DFT results

1. AlCl3 adsorbed on hydroxylated MgO(111), with 13.1 bridging OH per nm², molecular adsorption, coverage 1.09 nm⁻²: rev-vdW-DF2//r²SCAN+rVV10 (remark: not checked against measurements; counts from the monomer, though the vapour can be largely dimers) energy of adsorption, negative when adsorption is favorable -2.68 eV
2. CH₃CH₂CH₃ adsorbate on PtSi(011) with Si termination, indexed with axes b < a < c: RPBE//rev-vdW-DF2 (remark: the same calculation in rev-vdW-DF2 missed its lab check) Ead (negative = bound) 0.19 eV, formation energy relative to CH₄(g) and H₂(g) 1.79 eV
3. SiCl3N(C(CH3)(NCH3))(CH3) adsorbed on Si-terminated IrSi(011) (axes b < a < c): RPBE//rev-vdW-DF2 (remark: the same calculation in rev-vdW-DF2 missed its lab check; a lower, chelated state may have been missed) Ead (negative = bound) 0.19 eV, E_form relative to CH₄, NH₃, SiH₄, HCl and H₂ gases 3.13 eV
4. Hacac adsorbed on Al-terminated RuAl(100), Hacac: acetylacetone (enol): optB88-vdW//rev-vdW-DF2 (remark: the same calculation in rev-vdW-DF2 missed its lab check; some starts fell apart, so it may be short-lived) Ead (negative = bound) -2.78 eV, reaction energy to form it from the gases CH₄, H₂O and H₂ 2.44 eV
5. fluorinated m-HfO₂(1̄11) (18.3 F/nm²) with adsorbed C₂H₆, molecular adsorption, coverage 0.76 nm⁻²: HSE06-D3//r²SCAN+rVV10 (remark: not checked against measurements; the surface is metastable, as it has a lower form) energy of adsorption, negative when adsorption is favorable -0.28 eV
6. CH₃N(CH₃)CH₂C(CH₃)O on Cu(111): r²SCAN+rVV10//rev-vdW-DF2 (remark: the same calculation in rev-vdW-DF2 missed its lab check) Ead (negative = bound) -1.20 eV, formation energy (gas-phase reference states: CH₄, H₂O, NH₃, H₂) 4.91 eV
7. BH₃(ads) on a-SiO₂, OH site density 4.1 /nm², molecular adsorption, coverage 0.69 nm⁻²: rev-vdW-DF2//r²SCAN+rVV10 (remark: the same calculation in r2SCAN+rVV10 missed its lab check; one small patch, and a learned potential made the glass; counts from the monomer, though the vapour can be largely dimers; the surface is metastable, as it has a lower form; at best metastable, as a reacted form is lower in r2SCAN+rVV10) energy of adsorption, negative when adsorption is favorable -0.94 eV
8. AlMe2(OiPr) adsorbed on hydroxylated bixbyite Y2O3(111), with 3.1 bridging OH per nm², molecular adsorption, coverage 0.52 nm⁻²: ωB97M-V//r²SCAN+rVV10 (remark: not checked against measurements; counts from the monomer, though the vapour can be largely dimers) energy of adsorption, negative when adsorption is favorable -3.64 eV
9. pyridine adsorbed on fluorinated rutile TiO2(110), with 5.2 terminal F and 5.2 bridging F per nm², coverage 0.87 per nm², intact: r²SCAN+rVV10 (remark: not checked against measurements; depends on the slab's thickness; the surface is metastable, as it has a lower form) energy of adsorption, negative when adsorption is favorable -0.75 eV
10. SiF₄/monoclinic ZrO₂(1̄11) adsorption system, bare surface, molecular adsorption, coverage 0.75 nm⁻²: rev-vdW-DF2//r²SCAN+rVV10 (remark: not checked against measurements; at best metastable, as a reacted form is lower in r2SCAN+rVV10) energy of adsorption, negative when adsorption is favorable -1.58 eV
11. MoOCl₄ adsorbed on C₂H₅-precovered Mo(110) with 3.6 C₂H₅ per nm², periodic surface cell of 1.12 square nanometres: rev-vdW-DF2 (remark: this method missed its lab check on clean surfaces; the layer rearranges into a higher form than its reference, and a lower one may exist; an adsorbed state may be short-lived; it may split as it lands) Ead (negative = bound) -5.61 eV, E_ads − E_ads(clean surface), positive if weaker 0.46 eV
12. HfCl4 adsorbed on AlN(0001), with NH2 on three in four of the top Al atoms and NH3 on the rest, coverage 1.00 per nm², intact: ωB97M-V//r²SCAN+rVV10 (remark: not checked against measurements; the slab has an unscreened polarization field) energy of adsorption, negative when adsorption is favorable -1.86 eV
13. surface-bound SiF₃N(CH₃)₂ on silicon-terminated tetragonal MoSi₂(112): rev-vdW-DF2 (remark: this method missed its lab check) Ead (negative = bound) -0.83 eV, E_form relative to CH₄, NH₃, SiH₄, HF and H₂ gases -3.40 eV
14. TiF4 adsorbed on β-Si3N4(0001) with 6.0 NH2 and 6.0 NH per nm², coverage 0.67 per nm², intact: HSE06-D3//r²SCAN+rVV10 (remark: not checked against measurements) energy of adsorption, negative when adsorption is favorable -1.23 eV
15. Hf(MeCp)2Me(OMe) adsorbed on bare Cu2O(111), molecular adsorption, coverage 0.81 nm⁻²: RPBE-D3//r²SCAN+rVV10 (remark: not checked against measurements; at best metastable, as a reacted form is lower in r2SCAN+rVV10) energy of adsorption, negative when adsorption is favorable -2.24 eV
16. MnCp2 adsorbed on hydroxylated α-Al2O3(0001), with 15.3 bridging OH per nm², molecular adsorption, coverage 0.73 nm⁻²: rev-vdW-DF2//r²SCAN+rVV10 (remark: not checked against measurements) energy of adsorption, negative when adsorption is favorable -0.63 eV
17. SiH₃CH₃ on Si-terminated MnP-type RhSi(011), axes b < a < c: RPBE//rev-vdW-DF2 (remark: the same calculation in rev-vdW-DF2 missed its lab check) Ead (negative = bound) 0.17 eV, reaction energy to form it from the gases CH₄, SiH₄ and H₂ 0.49 eV
18. cyclic CH₂CH₂CH₂CH₂CH₂CH₂ adsorbed on the Ir(211) surface: RPBE//rev-vdW-DF2 (remark: the same calculation in rev-vdW-DF2 missed its lab check) Ead (negative = bound) 0.16 eV, formation energy relative to CH₄(g) and H₂(g) 4.88 eV
19. Al(hfac)(CH3)2 adsorbed on Al-terminated θ-CuAl2(001), hfac: hexafluoroacetylacetonate: r²SCAN+rVV10//rev-vdW-DF2 (remark: the same calculation in rev-vdW-DF2 missed its lab check) Ead (negative = bound) -2.61 eV, formation energy referenced to solid Al and gas-phase CH₄, H₂O, HF and H₂ 7.35 eV
20. cyclo[CH(CH3)CH2CH2CH2CH2] adsorbed on Sc/Si-terminated ScSi(010) (axes c < a < b): rev-vdW-DF2 (remark: this method missed its lab check) Ead (negative = bound) -0.66 eV, formation energy relative to CH₄(g) and H₂(g) 3.34 eV
21. TiCl₄ on the bare tantalum (110) surface, molecular adsorption, coverage 0.81 nm⁻²: RPA@PBEsol//r²SCAN+rVV10 (remark: not checked against measurements) energy of adsorption, negative when adsorption is favorable -4.34 eV
22. phenol adsorbed on bare NiAl(110), molecular adsorption, coverage 1.08 nm⁻²: rev-vdW-DF2 (remark: the same calculation in r2SCAN+rVV10 missed its lab check) energy of adsorption, negative when adsorption is favorable -0.69 eV
23. Al(Me-amd)(CH3)2 adsorbed on Ni(111), Me-amd: N,N'-dimethylacetamidinate: RPBE//rev-vdW-DF2 (remark: the same calculation in rev-vdW-DF2 missed its lab check) Ead (negative = bound) 0.36 eV, formation energy relative to Al(s), CH₄(g), NH₃(g) and H₂(g) 5.99 eV
24. B₂H₆ on bare C-type (bixbyite) In₂O₃(111), molecular adsorption, coverage 0.56 nm⁻²: rev-vdW-DF2//r²SCAN+rVV10 (remark: not checked against measurements; at best metastable, as a reacted form is lower in r2SCAN+rVV10) energy of adsorption, negative when adsorption is favorable -0.47 eV
25. HNMe2 adsorbed on hydroxylated hexagonal La2O3(0001), with 10.0 OH per nm², molecular adsorption, coverage 0.83 nm⁻²: ωB97M-V//r²SCAN+rVV10 (remark: not checked against measurements; one of several forms of this termination; the surface is metastable, as it has a lower form; a bond of the surface opens) energy of adsorption, negative when adsorption is favorable -0.82 eV
26. Mo(CO)6 adsorbed on bare Rh(111), coverage 1.01 per nm², intact: rev-vdW-DF2 (remark: the same calculation in r2SCAN+rVV10 missed its lab check; at best metastable, as a reacted form is lower in r2SCAN+rVV10) energy of adsorption, negative when adsorption is favorable -0.38 eV
27. Zr(N(CH3)2)4 adsorbed on Si-terminated ZrSi2(021) (axes c < a < b): r²SCAN+rVV10//rev-vdW-DF2 (remark: the same calculation in rev-vdW-DF2 missed its lab check) Ead (negative = bound) -2.57 eV, formation energy relative to Zr(s), CH₄(g), NH₃(g) and H₂(g) 4.18 eV
28. NH₃ adsorbed on Al₃Sc(111) exposing both Al and Sc atoms: r²SCAN+rVV10//rev-vdW-DF2 (remark: the same calculation in rev-vdW-DF2 missed its lab check) Ead (negative = bound) -1.11 eV
29. Sn(NMe2)4 adsorbed on 4H-SiC(0001), with one H on each top Si atom, molecular adsorption, coverage 1.02 nm⁻²: ωB97M-V//r²SCAN+rVV10 (remark: not checked against measurements) energy of adsorption, negative when adsorption is favorable -0.68 eV
30. CH₂CHNH₂ adsorbed on the (010) surface of NiSi with mixed Ni/Si termination (lattice parameters b < a < c): RPBE//rev-vdW-DF2 (remark: the same calculation in rev-vdW-DF2 missed its lab check) Ead (negative = bound) -1.35 eV, reaction energy to form it from the gases CH₄, NH₃ and H₂ 1.67 eV
31. Ru(EtCp)2 adsorbed on bare rutile SnO2(110), molecular adsorption, coverage 0.78 nm⁻²: RPBE-D3//r²SCAN+rVV10 (remark: not checked against measurements; depends on the slab's thickness) energy of adsorption, negative when adsorption is favorable -1.27 eV
32. TiN(111) with 1 ML O on the next N sites, H on 1/3 of the O, and adsorbed Mo(C₆H₆)₂, molecular adsorption, coverage 1.08 nm⁻²: rev-vdW-DF2 (remark: not checked against measurements; an idealized termination) energy of adsorption, negative when adsorption is favorable -0.89 eV